Computed values

[r2SCAN on HSE06 geometries] m-HfO2, native Hf interstitial (Hf_i), charge +3, spin 1/2, about C1 symmetry, nucleus: Hf with 7 O at 2.00 to 2.33 Å and 1 Hf at 2.56 Å, 2.56 Å from the atom with the most spin (remark: hardly checked against measurements for such a metal; the orbital term is left out, and may be large; the isotropic part lacks core polarization): isotropic hyperfine coupling constant of ¹⁷⁷Hf = 18.5 MHz, axial part (A∥ − A_iso)/2 of the ¹⁷⁷Hf hyperfine tensor = 12.8 MHz